Simulation summary

When N on O's site in ZrO2 in P42/nmc is calculated with r2SCAN with HSE06 band edges (remark: the host's gap may be too narrow; this method missed its lab check), the transition level above valence band (+2/+1) is 2.27 eV, the transition level below conduction band (+2/+1) is 3.44 eV, the transition level above valence band (+1/-1) is 2.32 eV and the transition level below conduction band (+1/-1) is 3.39 eV.
When N on O's site in amorphous In-Ga oxide (In:Ga = 1:1) (at an O site originally bonded to Ga at 1.85 Å, Ga at 1.88 Å, Ga at 2.04 Å) is calculated with HSE06 hybrid DFT (remark: a learned potential made the glass; not checked against measurements, and a related check on crystals missed; one site in one model), the transition level above valence band (+1/-1) is 2.32 eV.
We ran r2SCAN with HSE06 band edges on As in an interstitial position (As_i) in LiNbO3-type lithium tantalate (remark: a lower state may be missing; the host's gap is unsure; the guest may have taken a host atom's site) and found that its transition level above valence band (+3/+1) is 4.19 eV, its transition level below conduction band (+3/+1) is 1.25 eV, its transition level above valence band (+1/-1) is 4.24 eV and its transition level below conduction band (+1/-1) is 1.20 eV.
When an Os-on-Si substitution (Os_Si) in β-silicon nitride in P6_3/m (net spin 1 μB at charge -1 and 0 μB at charge -2, in a metastable form at charge -2) is calculated with HISS (remark: one charge is never the lowest (negative U); a lower electronic state was found; this method missed its lab check), the transition level above valence band (-1/-2) is 5.25 eV and the transition level below conduction band (-1/-2) is 1.37 eV.
We ran HSE06 hybrid DFT on C in an interstitial position (C_i) in wurtzite cadmium sulfide (remark: a lower state may be missing; this method missed its lab check) and found that its transition level above valence band (+3/+1) is 0.77 eV, its transition level below conduction band (+3/+1) is 1.46 eV, its transition level above valence band (+1/0) is 1.47 eV and its transition level below conduction band (+1/0) is 0.76 eV.
We ran r2SCAN with HSE06 band edges on Ta in an interstitial position (Ta_i) in InAl7N8 in Cm (an ordered alloy) (remark: a lower state may be missing; spin-orbit coupling matters here, and is left out; less sure for a partly filled d or f shell; a charge may not be stable; the host's gap may be too narrow) and found that its transition level above valence band (+2/+1) is 3.50 eV, its transition level below conduction band (+2/+1) is 1.03 eV, its transition level above valence band (+1/0) is 3.60 eV and its transition level below conduction band (+1/0) is 0.93 eV.
When Ir on Hf's site in monoclinic HfO2 in P21/c (net spin 1 μB at charge -4 and 0 μB at charge -5, in a metastable form at charge -5) is calculated with DD-r2SCAN (remark: one charge is never the lowest (negative U); an unsure charge correction), the transition level above valence band (-4/-5) is 5.80 eV and the transition level below conduction band (-4/-5) is 0.78 eV.
When interstitial O in amorphous InGaZnO4 (cooled at 270 K/ps) (at a site where it rests at charge 0 as a peroxide ion, with O bonded to In at 2.17 Å, In at 2.23 Å, In at 2.24 Å, and O bonded to Ga at 1.90 Å, In at 2.25 Å) is calculated with HSE06 hybrid DFT (remark: a learned potential made the glass; not checked against measurements, and a related check on crystals missed; one site in one model), the transition level above valence band (0/-2) is 1.33 eV.
We ran r2SCAN with HSE06 band edges on a C-on-Hf substitution (C_Hf) in HZO (HfZrO4) in P2_1 (an ordered alloy) (remark: the host's gap may be too narrow; the carriers probably lie mostly on the host's atoms) and found that its transition level above valence band (0/-2) is 4.11 eV and its transition level below conduction band (0/-2) is 1.60 eV.
We ran rev-vdW-DF2 on an adatom of H on free-standing puckered monolayer SnSe (remark: such values missed their lab check) and found that its transition level above valence band (+1/-1) is 0.49 eV, its transition level below conduction band (+1/-1) is 0.53 eV and its transition level relative to the vacuum level (+1/-1) is -4.05 eV.
When a K-on-Ga substitution (K_Ga) in hexagonal gallium nitride (net spin 2 μB at charge 0 and 1 μB at charge -1) is calculated with HSE06 hybrid DFT (remark: the spin is unsure), the transition level above valence band (0/-1) is 1.17 eV and the transition level below conduction band (0/-1) is 2.05 eV.
When N on O's site in amorphous In-Ga-Zn oxide (In:Ga:Zn = 1:2:1) (at an O site originally bonded to Ga at 1.82 Å, Ga at 1.90 Å, In at 2.20 Å) is calculated with HSE06 hybrid DFT (remark: a learned potential made the glass; not checked against measurements, and a related check on crystals missed; one site in one model), the transition level above valence band (+1/-1) is 1.73 eV.
When interstitial Pd in cubic Y2O3 in Ia-3 is calculated with r2SCAN with HSE06 band edges (remark: a lower state may be missing; less sure for a partly filled d or f shell; an unsure finite-size correction; the host's gap may be too narrow), the transition level above valence band (+4/+3) is 0.80 eV, the transition level below conduction band (+4/+3) is 4.86 eV, the transition level above valence band (+3/+2) is 1.18 eV and the transition level below conduction band (+3/+2) is 4.47 eV.
We ran HSE06 hybrid DFT on a vacant P site (Va_P) in ZB indium phosphide (in its lowest form at each charge) and found that its transition level above valence band (+1/-1) is 1.06 eV, its pressure coefficient of the transition level's height above the valence band (+1/-1) is -53 meV/GPa and its pressure coefficient of the transition level's depth below the conduction band (+1/-1) is 142 meV/GPa.
We ran dielectric-dependent range-separated hybrid r2SCAN on Hf_ad on free-standing ML InSe (remark: such values missed their lab check) and found that its transition level above valence band (+2/+1) is 0.94 eV, its transition level below conduction band (+2/+1) is 2.24 eV and its transition level relative to the vacuum level (+2/+1) is -6.01 eV.
We ran HSE06 hybrid DFT on S-substitutional Bi in freestanding ML 2H-MoS2 (remark: such values missed their lab check) and found that its transition level above valence band (+1/0) is 0.17 eV, its transition level below conduction band (+1/0) is 2.05 eV, its transition level relative to the vacuum level (+1/0) is -6.20 eV, its transition level above valence band (0/-1) is 1.10 eV, its transition level below conduction band (0/-1) is 1.12 eV and its transition level relative to the vacuum level (0/-1) is -5.28 eV.
We ran HSE06 hybrid DFT on the vacancy–P complex (Va_Si–P_C) in 4H-silicon carbide (on the hexagonal site of Si and the quasi-cubic site of C, net spin 0 μB at charge -1 and 1 μB at charge -2, in a metastable form at charge -2) (remark: the same atoms are lower as another defect) and found that its transition level above valence band (-1/-2) is 2.64 eV and its transition level below conduction band (-1/-2) is 0.50 eV.
We ran DD-r2SCAN on N in an interstitial position (N_i) in monoclinic gallium oxide (net spin 1 μB at charge 0 and 0 μB at charge -1, in a metastable form at charge -1) and found that its transition level above valence band (0/-1) is 4.57 eV and its transition level below conduction band (0/-1) is 0.97 eV.
We ran DD-RSH-CAM on Ru in an interstitial position (Ru_i) in GeSi3 in P-4m2 (an ordered alloy) (remark: a lower state may be missing; less sure for a partly filled d or f shell; a charge may not be stable; this method missed its lab check) and found that its transition level above valence band (+1/0) is 0.04 eV and its transition level below conduction band (+1/0) is 0.86 eV.
We ran DD-RSH-CAM on Mo in an interstitial position (Mo_i) in B-tantalum pentoxide (remark: a lower state may be missing; less sure for a partly filled d or f shell; a charge may not be stable; this method missed its lab check) and found that its transition level above valence band (+3/+2) is 4.26 eV, its transition level below conduction band (+3/+2) is 1.39 eV, its transition level above valence band (+2/+1) is 4.28 eV, its transition level below conduction band (+2/+1) is 1.38 eV, its transition level above valence band (+1/0) is 4.52 eV and its transition level below conduction band (+1/0) is 1.13 eV.
When 2% biaxially tensile-strained free-standing ML 2H-WSe2 containing one W_Se defect is calculated with HSE06 hybrid DFT (remark: such values missed their lab check), the transition level above valence band (+2/+1) is -0.36 eV, the transition level below conduction band (+2/+1) is 2.16 eV, the transition level relative to the vacuum level (+2/+1) is -5.92 eV, the transition level above valence band (+1/0) is 0.49 eV, the transition level below conduction band (+1/0) is 1.31 eV and the transition level relative to the vacuum level (+1/0) is -5.08 eV.
We ran r2SCAN meta-GGA on a substitutional nitrogen impurity (N_O) in amorphous In-Ga-Zn-O of composition In:Ga:Zn = 2:1:1 (mean over sites) (remark: a learned potential made the glass; not checked against measurements, and a related check on crystals missed) and found that its transition level above valence band (+1/-1) is 0.66 eV.
We ran HSE06 hybrid DFT on substitutional Mg (Mg_Si) in diamond cubic silicon in Fd-3m (in its lowest form at each charge) (remark: the spin is unsure) and found that its transition level above valence band (+1/0) is 0.22 eV, its pressure coefficient of the transition level's height above the valence band (+1/0) is -6 meV/GPa and its pressure coefficient of the transition level's depth below the conduction band (+1/0) is -12 meV/GPa. Measurements on Si (Fd-3m) find a defect level below the conduction band of 107.5 meV, or 0.1075 eV (for Mg, donor, optical ionisation energy).
When an interstitial Sb solute atom in hydrogenated amorphous silicon carbonitride SiCN:H (39% H) (mean over cells' lowest sites) is calculated with r2SCAN+rVV10 on r2SCAN geometries (remark: not checked against measurements; the glass is a bond-switching model; inside a band), the transition level above valence band (+3/+2) is -0.79 eV and the transition level above valence band (+2/+1) is -0.08 eV.
When interstitial Ge in amorphous Si3N4 (mean over cells' lowest sites) is calculated with PBEsol on r2SCAN geometries (remark: not checked against measurements; a learned potential made the glass; the guest binds to a flaw of the glass in some cells; a charge between them is left out, as it didn't stay on the guest; inside a band), the transition level above valence band (+4/+2) is -0.36 eV.
When Ti on Al's site in YAG (Y3Al5O12) in Ia-3d (on the 16a site with 6 O neighbours at a mean 1.92 Å) is calculated with G0W0 from r2SCAN + r2SCAN relaxation energies (remark: less sure for a partly filled d or f shell; the host's gap may be too narrow; not converged with the cell's size; not checked against measurements), the transition level above valence band (+1/0) is 4.68 eV.
When interstitial oxygen in amorphous indium gallium oxide (In:Ga = 1:5) (mean over sites) is calculated with r2SCAN meta-GGA (remark: a learned potential made the glass; not checked against measurements, and a related check on crystals missed), the transition level above valence band (0/-2) is 0.82 eV.
We ran HSE06 hybrid DFT on Cl in an interstitial position (Cl_i) in FeSi-type ruthenium monosilicide in P2_13 (remark: an unsure finite-size correction; a lower state may be missing; spin-orbit coupling matters here, and is left out; a less sure level; this method missed its lab check) and found that its transition level above valence band (+1/0) is 0.37 eV and its transition level below conduction band (+1/0) is 0.38 eV.
When interstitial Ta in α-Al2O3 in R-3c is calculated with r2SCAN with HSE06 band edges (remark: a lower state may be missing; spin-orbit coupling matters here, and is left out; less sure for a partly filled d or f shell; the host's gap may be too narrow), the transition level above valence band (+1/0) is 7.04 eV, the transition level below conduction band (+1/0) is 1.06 eV, the transition level above valence band (0/-2) is 7.33 eV and the transition level below conduction band (0/-2) is 0.77 eV.
We ran HSE06 + a hydrogenic model with r2SCAN's band mass on Ge on B's site in cubic BAs in F-43m (remark: this method missed its lab check) and found that its transition level above valence band (+1/0) is 1.78 eV and its transition level below conduction band (+1/0) is 0.05 eV.
When an adatom of In on free-standing monolayer 2H-MoSe2 is calculated with dielectric-dependent range-separated hybrid r2SCAN (remark: such values missed their lab check), the transition level above valence band (+1/0) is 1.64 eV, the transition level below conduction band (+1/0) is 0.79 eV and the transition level relative to the vacuum level (+1/0) is -4.34 eV.
We ran G0W0 from r2SCAN + r2SCAN relaxation energies on Pt in an interstitial position (Pt_i) in rutile tin dioxide in P4_2/mnm (remark: a lower state may be missing; spin-orbit coupling matters here, and is left out; less sure for a partly filled d or f shell; an unsure finite-size correction; a charge may not be stable; the host's gap may be too narrow; a doubtful quasiparticle; not converged with the cell's size; not checked against measurements) and found that its transition level above valence band (+4/+3) is 1.59 eV.